rVV10 predicts that Mn3Fe2Ge3 (space group Fmmm) has a volume of 12.1 Å³ per atom.
HSE03 gives MgRh2NiC (space group P4/mmm, #123) a density of states within about 0.4 eV of the Fermi level of 0.187 states/eV per atom.